Computed values

| crystal | space group | system | method | result |
|---|---|---|---|---|
| orthorhombic Y₃Sn₇ | Cmmm, #65 | (010) slab, d_slab = 13.1 Å | hybrid DFT (HSE06) | DOS near EF (about ±0.2 eV) 0.558 states/eV per atom |
| tetragonal Ti₃Co₂Cu | P4/mmm, #123 | (110) slab, d_slab = 4.2 Å | DFT (LDA) | DOS near EF (about ±0.2 eV) 1.067 states/eV per atom; largest local magnetic moment (spin contribution) 0.000 Bohr magnetons |
| tetragonal Sr₆Sb₃O₂ | I4/mmm, #139 | (101) slab, d_slab = 4.9 Å | hybrid DFT (HSE06) | DOS near EF (about ±0.2 eV) 0.581 states/eV per atom |
| tetragonal BaZn₂Bi₂ | I4/mmm, #139 | - | SOGGA | DOS near EF (about ±0.2 eV) 0.289 states/eV per atom |